DFT results

Compound  Symmetry  Theory  Remark  Formation energy [eV/atom]
Pd6Au5Cd  P2/m  MACE-MPA-0 (machine-learned potential)  -  -0.16
NiPt2Fe  P2/m  r²SCAN  doubtful: it includes the strain energy of another functional's geometry  -0.18